formula & symmetry & case & method & computed band gap [eV] \\
\hline
InAlSb₂ (indium aluminum antimonide) & P3m1 & -2.25% biaxial strain parallel to (0001) & HSE06 & 1.08 \\